With r2SCAN+D3(BJ), we obtain for tetragonal ZrV4Ru5(110) surface in P4/mmm, tetragonal (d_slab = 8.4 Å) a work function of 4.56 eV.

With DFT-LDA, we obtain for the (101) surface of Ti3WNi2 in P4/mmm (11.7 Å film) a work function of 3.84 eV.

Calculations on a (101)-oriented film of CaCu4Zn2 (thickness t ≈ 8 Å (ordered-cell indices)) with GGA-PBEsol yield a work function of 4.46 eV.

With HSE, we obtain for the (100) surface of ZrPd5Ag2 in I4/mmm (8.1 Å film) a work function of 4.42 eV.

Calculations on monoclinic Nb5GaSn2(010) surface in C2/c, monoclinic (d_slab = 10.6 Å) with rev-vdW-DF2 yield a work function of 4.51 eV.

With GGA-PBEsol, we obtain for the (010) surface of Ba5RhAu2 in Pbam (13.4 Å film) (remark: doubtful: the cells may differ in a second way, such as a distortion that only some of them made, so their differences needn't come from the stated change) a work function of 2.36 eV.

With r²SCAN, we obtain for the (10-10) surface of Ba2Au6Ge3 in P-62m (20.5 Å film) a work function of 3.13 eV.

Calculations on an atomically thin sheet of MnS2 (manganese disulfide) with DFT-LDA yield a work function of 5.78 eV.

Calculations on the (11-20) surface of MgMoN2 in P63/mmc (7.2 Å film) with DFT-LDA yield a work function of 3.97 eV.

Calculations on the (110) surface of RhGaO4 in I41md (11.2 Å film) with r²SCAN yield a work function of 7.43 eV.

Calculations on trigonal Mg2In7(10-10) surface in P-31m, trigonal (d_slab = 10.3 Å) with GGA-PBEsol yield a work function of 3.71 eV.

Calculations on tetragonal V4Pt5Au(110) surface in P4/mmm, tetragonal (d_slab = 7.6 Å) with WC yield a work function of 4.66 eV.